compound, symmetry, functional, mean atomic volume [Å³/atom]
LaSc2N3, P-3, DFT (r2SCAN), 14
Cu2SiO3, P21, DFT (r2SCAN), 13